Relaxed structures from a DFT study of interstitial C near the interface of amorphous HfO2 on amorphous InGaZn4O7

They can include metastable forms and reference structures, such as a clean host or a free molecule. Learned potentials proposed many of the starting structures, and made any amorphous part.

A periodic cell (CGa22Hf80In22O314Zn88, charge +1, net moment 1 μB), relaxed in HSE06:
527
Lattice="11 11 0 -11 11 0 0 0 26.5684" pbc="T T T"
O 4.454 8.649 0.108
Zn -0.948 1.016 0.195
O -0.02 17.926 0.477
O 2.985 6.505 0.616
O -0.02 7.138 0.559
O 3.052 17.377 0.586
In 1.53 2.617 0.817
O -4.205 8.995 0.872
O -1.277 9.507 0.899
O -8.994 9.943 0.915
In 1.488 13.485 0.877
O -1.19 20.166 0.902
Zn 0.153 10.793 1.047
Zn -3.645 7.141 1.085
O 6.751 9.043 1.062
C 9.543 10.299 1.111
Zn -3.717 18.147 1.081
O -4.787 5.588 1.262
Zn -8.05 8.338 1.255
O 1.92 10.004 1.348
O -4.866 16.559 1.3
O 1.375 4.56 1.435
Zn 2.876 8.374 1.4
O -5.86 10.972 1.442
Zn -5.145 12.788 1.397
Zn 5.559 13.079 1.518
O 1.335 15.454 1.486
In -3.014 10.531 1.562
O 5.243 11.152 1.559
O -0.333 1.979 1.877
In 7.463 10.855 1.887
Zn 4.368 5.965 1.988
Zn -7.758 11.03 1.982
O -0.156 12.59 2.03
Zn 4.397 16.816 1.968
Zn -0.836 18.285 2.146
Zn -0.856 7.918 2.188
Zn 3.34 11.061 2.165
O -3.214 12.459 2.256
Zn -5.469 9.191 2.422
O -8.481 12.809 2.452
O 7.529 12.827 2.456
O 2.622 12.859 2.527
O -5.704 14.228 2.545
O 5.083 14.622 2.548
Zn 5.523 8.976 2.646
O -2.177 4.318 2.696
Zn -4.157 4.453 2.729
O -6.751 7.806 2.719
O -2.17 15.13 2.725
Zn -4.167 15.351 2.688
Ga -1.824 2.564 2.821
O -2.617 7.324 2.803
Ga -1.735 13.372 2.766
O -2.619 18.171 2.794
O 4.138 7.759 2.888
Zn 1.405 5.201 3.203
Zn 1.428 16.168 3.245
Zn 0.842 1.882 3.617
O 3.402 5.388 3.625
O -4.006 9.998 3.551
O 0.057 6.529 3.675
O 6.898 9.932 3.743
Zn 0.938 12.83 3.733
In -7.36 14.178 3.712
O 3.34 16.524 3.694
O 0.054 17.463 3.723
O -0.775 9.194 3.935
O -7.113 10.556 3.882
In 3.61 14.273 3.87
O 3.91 10.54 4.01
O -0.807 20.18 3.985
In -2.038 5.795 4.172
In -2.118 16.65 4.232
O 1.624 3.531 4.385
Zn -2.851 8.72 4.424
Zn 8.256 8.673 4.428
Zn -5.332 11.225 4.354
Ga 3.671 18.222 4.42
O -1.117 1.907 4.467
Zn 5.632 11.209 4.535
O -1.094 12.882 4.502
O 1.621 14.535 4.479
O 2.126 8.352 4.596
O -4.065 15.872 4.616
O 2.143 19.37 4.584
O -3.993 4.917 4.655
Ga 3.517 6.996 4.656
Zn -0.92 10.955 4.725
Zn 10.091 10.962 4.732
Ga 0.344 7.966 4.798
Ga 0.347 18.97 4.79
O -6.091 13.067 5.023
O 4.958 13.114 5.045
Ga -8.326 10.088 5.125
O 1.228 11.311 5.111
O -9.786 11.359 5.057
Ga 2.666 10.019 5.193
Zn -4.748 14.356 5.517
Zn 6.32 14.4 5.539
O -2.791 7.241 5.694
O 4.967 7.41 5.709
O -6.007 7.459 5.651
O -2.821 18.18 5.687
Zn 0.974 4.691 5.878
O -1.028 4.988 5.873
O -1.087 15.924 5.913
Zn 0.901 15.655 5.986
Zn -1.498 3.084 6.109
Zn -4.565 6.189 6.109
O -2.162 10.441 6.112
O 8.836 10.469 6.127
Zn -1.512 14.015 6.132
Zn -4.585 17.155 6.108
O 2.328 6.084 6.218
O -5.045 10.879 6.344
O 5.914 10.872 6.48
O 2.135 16.995 6.523
Ga 1.137 1.381 6.623
O 0.037 7.944 6.603
O -0.032 18.931 6.58
Ga 1.136 12.331 6.679
O -3.317 13.429 6.736
O 7.708 13.443 6.748
Zn -5.716 9.028 6.763
O -7.687 9.688 6.826
Zn -6.403 12.297 6.774
Zn 4.62 12.371 6.819
O 0.391 3.015 6.91
Zn 5.247 8.954 6.868
O 3.213 9.506 6.909
Ga -3.391 11.523 6.937
O -5.705 15.521 6.911
O 5.285 15.54 6.921
Ga 7.614 11.529 6.971
O 0.367 13.949 6.968
In -1.599 6.584 7.34
Zn -0.897 9.577 7.351
O 2.809 12.135 7.417
O -8.22 12.228 7.425
In -1.623 17.578 7.354
Zn -0.888 20.586 7.365
Zn 3.641 5.316 7.487
Zn 3.613 16.282 7.524
Zn 1.956 7.68 7.572
O 0.099 0.295 7.697
O 0.094 11.254 7.742
Zn 1.754 18.492 7.721
O -3.429 5.553 7.999
O -3.431 16.542 8.015
O 6.232 8.338 8.444
O -4.729 8.357 8.356
Ga -8.382 10.473 8.444
In -4.478 14.688 8.446
Ga 2.628 10.461 8.515
O -5.807 13.046 8.497
O 5.207 13.051 8.545
In 6.525 14.696 8.46
Zn 0.591 3.909 8.71
O -0.367 5.597 8.739
O -1.693 8.402 8.735
O -3.36 11.271 8.744
O -0.339 16.611 8.737
O 3.448 6.888 8.778
O 7.66 11.272 8.771
Zn 0.602 14.901 8.751
O -1.664 19.41 8.759
O 1.428 20.079 8.82
O 2.548 4.172 8.926
O 1.445 9.079 8.91
O 3.446 17.892 8.92
O 2.561 15.132 8.972
Zn -7.734 13.373 9.202
Zn 3.282 13.357 9.26
Ga 0.226 0.934 9.427
Zn -6.422 8.363 9.478
Ga 0.22 11.927 9.463
In -4.29 6.477 9.639
O -6.847 10.265 9.585
O 4.162 10.254 9.641
Zn 5.72 11.53 9.628
Zn -5.303 11.561 9.604
In -4.295 17.503 9.64
Zn 4.526 8.313 9.7
O -0.333 2.6 9.811
In -3.378 9.366 9.807
In 7.67 9.357 9.845
O -8.984 11.759 9.831
O 2.02 11.797 9.844
O -0.356 13.591 9.829
O -5.679 15.942 10.067
O 5.34 15.905 10.058
In -0.169 8.934 10.24
In -0.093 19.962 10.297
In 3.272 5.559 10.433
O -0.928 10.879 10.378
O 10.098 10.899 10.381
Zn -2.777 12.366 10.437
Zn 8.253 12.372 10.436
O -3.675 14.137 10.411
O 7.363 14.141 10.414
Ga -0.75 5.931 10.476
In 3.292 16.506 10.489
Ga -0.736 16.948 10.476
O -2.592 6.117 10.896
O -4.971 8.006 10.865
O -2.581 17.125 10.878
O 6.208 8.057 10.953
O -6.976 13.127 11.038
O 0.529 18.146 11.049
O 0.445 7.171 11.093
O -4.147 11.012 11.086
O 6.909 11.021 11.113
O 4.068 13.1 11.073
Zn 5.573 14.348 11.382
Zn -5.471 14.374 11.372
O -2.122 8.888 11.477
In -7.681 10.997 11.526
O -2.028 19.883 11.503
Zn -2.568 4.268 11.647
O 3.718 7.339 11.582
In 3.328 11.024 11.567
Zn -2.586 15.277 11.623
O -0.547 4.568 11.715
O -0.582 15.574 11.711
Zn -0.241 2.63 11.77
Zn -0.249 13.642 11.785
O -9.408 9.82 11.937
O 1.578 9.929 11.992
Zn 2.002 8.065 12.101
O 2.293 15.617 12.11
O 3.705 17.905 12.116
O 2.404 4.722 12.16
Zn -1.574 10.626 12.24
Zn 9.427 10.642 12.248
Zn 2.046 18.966 12.166
O -1.934 12.603 12.288
O 9.084 12.619 12.307
Zn -8.263 13.707 12.409
Zn 2.748 13.697 12.437
Zn -2.743 18.408 12.528
Zn -2.692 7.399 12.556
Ga -5.843 7.956 12.596
Ga 5.151 8.023 12.602
O -6.302 9.741 12.582
O 4.736 9.828 12.641
Zn -4.639 10.788 12.942
O 1.025 1.863 12.978
Zn 6.408 10.825 12.964
O 1.01 12.891 12.999
Zn 0.58 5.492 13.07
Zn 0.571 16.445 13.07
O -5.859 14.999 13.204
O 5.157 15.026 13.178
O -4.451 7.036 13.424
O 6.503 7.011 13.42
O -7.252 11.946 13.448
O 3.699 12.003 13.488
O -2.795 4.119 13.572
O -2.814 15.1 13.552
Zn 3.501 16.147 13.628
O 1.468 7.164 13.723
Zn -9.946 10.866 13.693
Zn 1.045 10.906 13.721
Zn 3.484 4.98 13.807
O -4.452 12.612 13.804
O 6.564 12.644 13.81
O 1.379 18.129 13.776
O -1.411 6.676 13.868
O -0.794 9.981 13.872
Ga -2.729 13.274 13.862
Ga 8.294 13.293 13.887
O -1.484 17.679 13.88
O -0.791 20.989 13.886
Zn -4.493 5.093 13.984
Zn -4.5 16.082 13.97
Zn -0.218 8.14 14.3
O -3.825 9.598 14.279
O 7.186 9.579 14.274
Zn -0.271 19.122 14.317
O 2.936 3.151 14.432
O 2.969 14.252 14.437
O -0.042 4.298 14.635
O 4.501 8.154 14.636
Zn -6.918 10.261 14.6
Zn 4.07 10.309 14.608
O -0.06 15.291 14.642
O -6.473 8.211 14.725
Hf -6.184 13.21 14.697
Hf 4.82 13.266 14.685
O -8.803 9.732 14.89
O 2.206 9.755 14.928
Hf 1.103 2.681 15.011
Hf 1.149 13.723 14.998
O -1.688 12.529 15.178
O 9.351 12.558 15.197
Hf -1.694 5.279 15.348
Hf -1.721 16.266 15.334
Hf 2.586 7.722 15.409
Hf -2.248 10.329 15.371
Hf 8.75 10.324 15.377
Hf 2.575 18.727 15.411
O 3.063 5.751 15.518
Hf 6.518 7.836 15.507
Hf -4.476 7.851 15.522
O 3.125 16.783 15.452
O -3.702 5.905 15.61
O -10.019 11.841 15.599
O 0.981 11.887 15.614
O -3.731 16.889 15.61
O -6.223 11.676 16.029
O 4.785 11.711 16.02
O 5.143 14.795 16.04
O 0.65 7.929 16.118
O -2.511 8.349 16.101
O -5.919 14.767 16.055
O -2.53 19.347 16.112
O -2.798 14.763 16.229
O 0.646 18.966 16.15
O -2.761 3.778 16.251
O -3.45 11.463 16.546
O 7.551 11.485 16.526
O -0.729 9.998 16.606
O -0.757 21 16.63
O 1.823 3.287 16.828
O 1.853 14.328 16.822
Hf -9.689 10.268 16.863
Hf 1.326 10.289 16.865
O -5.575 6.574 17.011
O 5.404 6.578 17.005
O -5.108 9.108 17.005
O 5.85 9.115 16.952
O -1.154 6.028 17.139
Hf 3.42 15.633 17.11
O -1.172 17.027 17.119
Hf 3.379 4.601 17.188
O 2.911 8.745 17.191
O -8.098 8.757 17.189
Hf -2.243 13.065 17.213
Hf 8.762 13.071 17.235
Hf -4.366 4.73 17.376
Hf -0.885 8.041 17.439
Hf -4.396 15.703 17.368
Hf -0.9 19.034 17.454
Hf 5.869 11.07 17.649
Hf -5.134 11.069 17.672
O -0.725 14.498 18.03
O -0.72 3.499 18.09
O -9.041 11.668 18.094
O 1.978 11.695 18.081
Hf -6.501 7.933 18.166
Hf 4.495 7.922 18.177
O -0.817 1.027 18.303
O -0.821 12.026 18.288
O -3.739 13.849 18.318
O 7.279 13.875 18.337
O 3.021 17.22 18.316
O 3.019 6.216 18.363
Hf 0.931 2.273 18.543
Hf 0.936 13.295 18.507
O -6.089 15.246 18.52
O 4.923 15.261 18.489
O 0.356 9.376 18.627
O 0.319 20.397 18.645
O -3.3 16.804 18.739
O -3.279 5.826 18.765
O -2.218 8.658 18.899
O -2.239 19.655 18.91
O -6.272 9.88 18.956
O 4.778 9.867 18.963
O -3.478 11.273 19.002
O 7.536 11.289 18.984
O 2.361 3.785 19.217
Hf -1.404 5.09 19.201
O -5.901 12.479 19.213
O 5.128 12.468 19.2
O 2.361 14.776 19.207
Hf -1.418 16.074 19.161
O 0.345 17.849 19.308
O 0.354 6.84 19.355
Hf -1.608 10.591 19.563
Hf 9.391 10.589 19.574
O -5.329 7.429 19.799
O 5.664 7.408 19.819
Hf 1.889 5.665 20.105
Hf -6.783 14.198 20.11
Hf 4.226 14.205 20.062
Hf 1.89 16.663 20.051
Hf -3.293 7.648 20.254
Hf -3.76 12.969 20.298
Hf 7.244 12.974 20.298
Hf -3.307 18.636 20.258
Hf 1.085 19.747 20.347
O -2.325 3.632 20.4
Hf 1.104 8.753 20.356
O -2.309 14.607 20.354
O 0.678 1.964 20.549
O 0.67 12.968 20.51
O 2.446 10.288 20.598
Hf -6.62 10.949 20.569
Hf 4.403 10.948 20.56
O 2.781 18.556 20.633
O -0.018 4.651 20.748
O 2.787 7.561 20.65
O -8.571 10.258 20.671
O -0.016 15.647 20.688
O -1.986 12.102 20.834
O 9.015 12.117 20.833
O -1.95 6.396 20.926
O -1.976 17.365 20.898
O -0.074 10.322 21.038
O -5.06 14.4 21.093
O 5.933 14.382 21.103
O -0.096 21.324 21.064
O 3.626 4.997 21.192
O -7.632 12.628 21.229
O 3.387 12.645 21.188
O 3.619 15.964 21.152
O -2.589 9.503 21.271
O 8.385 9.495 21.283
O -4.805 11.508 21.403
O 6.214 11.496 21.425
Hf -0.946 2.715 21.566
Hf -6.248 7.37 21.632
Hf -0.952 13.706 21.551
Hf 4.725 7.358 21.652
O -6.214 9.42 21.873
O 4.795 9.416 21.877
Hf -9.39 11.672 21.919
Hf 1.632 11.71 21.852
O 0.016 18.945 22.011
O 6.764 7.928 22.137
O -4.221 7.957 22.112
O 0.024 7.968 22.062
O 1.457 5.921 22.322
O 1.464 16.897 22.256
Hf -0.713 16.859 22.403
Hf -0.721 5.885 22.456
O -5.2 5.868 22.576
Hf 6.715 9.977 22.633
O -3.096 13.523 22.646
O 5.763 5.864 22.657
Hf -4.306 10.017 22.651
O 7.889 13.508 22.685
O 1.847 3.25 22.932
Hf -1.029 9.864 22.852
O -0.123 12.12 22.936
O 1.758 14.17 22.927
Hf -4.403 15.05 22.949
Hf 6.575 15.071 22.944
Hf -0.995 20.837 22.896
O -0.151 1.182 22.963
Hf 3.05 4.694 23.145
O -9.555 9.732 23.135
O 1.639 9.733 23.05
Hf 2.968 15.604 23.063
O -0.639 3.904 23.216
O -0.657 14.923 23.165
O 3.643 18.326 23.338
O -2.655 5.473 23.417
O 3.631 7.307 23.365
O -2.686 16.476 23.429
Hf 1.634 18.704 23.39
Hf 1.598 7.703 23.455
O -2.649 10.872 23.535
O 8.346 10.855 23.553
O -6.314 14.471 23.6
O 4.66 14.468 23.603
O -2.064 19.185 23.705
O -2.066 8.249 23.757
O 2.396 11.976 23.827
O -8.699 11.957 23.89
Hf -3.802 7.089 24.055
Hf -3.861 18.055 24.067
O -5.207 11.604 24.188
O 5.779 11.657 24.282
Hf 0.671 2.506 24.429
O -4.794 8.915 24.433
O 0.045 17.636 24.358
O 0.024 6.725 24.494
O 6.18 8.934 24.488
Hf 0.557 13.43 24.49
Hf -3.218 12.485 24.62
Hf 7.713 12.482 24.577
O 2.508 5.71 24.833
O -0.182 9.699 24.783
Hf -6.92 12.861 24.793
Zn -1.831 15.102 24.849
O 2.539 16.605 24.769
Zn -1.809 4.138 24.886
Hf 4.069 12.909 24.858
O -3.786 14.564 24.946
O 7.245 14.564 24.942
O -0.32 20.7 24.925
Hf 1.884 10.422 25.059
O -1.424 13.081 25.079
O -1.465 2.042 25.239
O -5.314 6.107 25.162
O 5.646 6.136 25.247
O 2.192 8.405 25.284
Hf -9.166 10.363 25.35
O 2.096 19.272 25.269
Hf -7.028 7.079 25.399
O 2.485 2.982 25.55
Hf 3.957 7.177 25.469
Hf -1.044 18.912 25.485
Hf -1.107 8.113 25.647
O 2.399 13.929 25.616
O 0.04 4.101 25.727
O -7.249 11.02 25.685
O 0.01 15.074 25.715
O 3.74 11.055 25.784
O -2.767 7.021 25.892
O -2.798 18.062 25.916
Hf -5.371 10.181 25.98
O 0.855 1.052 26.054
Hf 5.632 10.199 26.05
O 0.844 11.895 26.069
Zn -5.083 15.386 26.234
Zn 6.015 15.453 26.219
O -3.662 11.377 26.279
O 7.377 11.383 26.333
O -5.872 13.588 26.325
Hf 1.218 16.523 26.348
Hf 1.121 5.687 26.356
O 5.093 13.722 26.35
O -6.531 8.58 26.522
